Simulation summary

Calculations on Pb4Se3S in Cm with BEEF-vdW yield a formation energy from the elements of -0.43 eV atom⁻¹.

Calculations on rock-salt tantalum(II) oxide with DFT-PBEsol yield a formation energy from the elements of -1.05 eV atom⁻¹.

Calculations on Zn4SSe2Te in R3m with AM05 yield a formation energy from the elements of -0.59 eV atom⁻¹.

With DFT-PBEsol, we obtain for Ga3Al2Bi3Sb2 in C2 a formation energy from the elements of 0.01 eV atom⁻¹.

With DFT-HSE06, we obtain for SrLiCu2 in R-3m (remark: doubtful: it includes the strain energy of another functional's geometry) a formation energy from the elements of -0.03 eV atom⁻¹.

Calculations on HfRhSi2 in Pmn21 with DFT-PBEsol yield a formation energy from the elements of -0.80 eV atom⁻¹.

Calculations on Cs2ZrCl4Br2 in C2/m with DFT (LDA) (remark: doubtful: it includes the strain energy of another functional's geometry) yield a formation energy from the elements of -2.13 eV atom⁻¹.

With DFT-r2SCAN, we obtain for BeCdZnTe2Se in C2 a formation energy from the elements of -0.58 eV atom⁻¹.

Calculations on germanium(IV) oxide in Cc with DFT-r2SCAN yield a formation energy from the elements of -1.73 eV atom⁻¹. In experiments on GeO2 (hexagonal, P3121), the formation enthalpy is -551 kJ/mol, or -1.904 eV/atom (298 K).

With DFT-r2SCAN, we obtain for Zn2TiPbO6 in R3 a formation energy from the elements of -1.90 eV atom⁻¹.

Calculations on BaCaZnTe3 in Cmcm with PET-OMat-S (machine-learned potential) yield a formation energy from the elements of -1.28 eV atom⁻¹.

With LDA+SOC, we obtain for Be3ZnS3Se in P3m1 (remark: doubtful: it includes the strain energy of another functional's geometry) a formation energy from the elements of -0.98 eV atom⁻¹.